Computed values

Calculations on Nb3TaC4 (Pm-3m, No. 221) with PW91 (remark: doubtful: it includes the strain energy of another functional's geometry) yield an enthalpy of mixing ΔH_mix from the Fm-3m end members TaC and NbC of -2.369 meV per atom.